- reaction Ir(EtCp)(cod)* → Ir(cod)* + (EtCp)* on Ir(111) precovered with 3.7 NH per nm², 1.61 nm² cell, cod: 1,5-cyclooctadiene: harmonic transition-state theory on rev-vdW-DF2 (remark: this method missed its lab check on clean surfaces' barriers; the search may have missed a lower arrangement of the layer; the saddle is mainly another motion than the bond's breaking; may be too fast, as any rise to the separated fragments isn't counted) log10 k_fwd (s⁻¹) at 200 °C -0.8, log10 k_fwd (s⁻¹) at 300 °C 1.6, log10 k_fwd (s⁻¹) at 400 °C 3.4
- the reaction BHBr2* → BBr2* + H* on Mo(111): harmonic transition-state theory on r²SCAN+rVV10//rev-vdW-DF2 (remark: the same calculation in rev-vdW-DF2 missed its lab check on barriers; only an estimate, as no saddle converged; a reactant or product has no intact minimum; further bonds break past the saddle) log10 k_fwd (s⁻¹) at 200 °C 6.4, log10 k_fwd (s⁻¹) at 300 °C 7.6, log10 k_fwd (s⁻¹) at 400 °C 8.5, log10 of the reactive sticking probability at 300 °C 0.0
- CH3CH2CHC* dissociation to CH3CHCHC* + H* at the (10-11) surface of ruthenium: harmonic transition-state theory on RPBE//rev-vdW-DF2 log10 k_fwd (s⁻¹) at 200 °C 10.1, log10 k_fwd (s⁻¹) at 300 °C 10.6, log10 k_fwd (s⁻¹) at 400 °C 10.9, log10 of the reverse rate constant in s⁻¹ at 300 °C, per site at unit coverages 7.0
- conversion of surface-bound Al(CH3)3Cl and Rh(PF3)2 into surface-bound Rh(CH3)(PF3)2 and Al(CH3)2Cl on Rh(211): harmonic transition-state theory on r²SCAN+rVV10//rev-vdW-DF2 (remark: the same calculation in rev-vdW-DF2 missed its lab check on barriers; a pose with a barely broken bond is lower; only an estimate, as no saddle converged; the slab's lower magnetic state isn't used) log10(kf/s⁻¹) at 200 °C, per site at unit coverages 2.7, log10(kf/s⁻¹) at 300 °C, per site at unit coverages 4.3, log10(kf/s⁻¹) at 400 °C, per site at unit coverages 5.4